First-principles data

With PBEsol+SOC, we obtain for CaFeCoSi2 in No. 119 (remark: doubtful: it includes the strain energy of another functional's geometry) a mixing energy relative to CaFe2Si2 and CaCo2Si2 in the I4/mmm structure of -35.48 meV per atom.